Calculated properties

| Formula | Case | Functional | Remark | Result |
|---|---|---|---|---|
| Si–O bond scission in Si(OH)3-OSi(OSiH3)3, a molecular model of SiO2, via acidic hydrolysis with H3O⁺ in water | 3 further explicit waters, etchant at 1 mol/L, associative path | PBE0-D3(BJ)/SMD//B3LYP-D4 | this method missed its lab check; probably too high, as the hydronium must stay beside the bond | reactant-complex free energy at 25 °C, referenced to the free reactants 23.7 kJ mol⁻¹; ΔG‡(TS1) vs. separated reactants (Si–O formation + H transfer, 25 °C) 88.3 kJ mol⁻¹; Gibbs free energy of the intermediate (adduct) relative to the separated reactants at 25 °C 86.8 kJ mol⁻¹; ΔG_TS2 (Si-O breaking + H transfer, T = 25 °C, relative to the free reactants) 87.8 kJ mol⁻¹; relative Gibbs energy of the post-reaction complex (25 °C, separated reactants as zero) 47.7 kJ mol⁻¹ |
| gaseous CoCl3 | name: cobalt trichloride | binary-encounter-Bethe (BEB) theory on G0W0 levels//ωB97X-D3(BJ) | not checked against measurements | total cross section for ionization by electron impact at 100 eV 12.5 Å²; total cross section for ionization by electron impact at 200 eV 10.2 Å²; total cross section for ionization by electron impact at 500 eV 6.22 Å²; total cross section for ionization by electron impact at 1000 eV 3.85 Å² |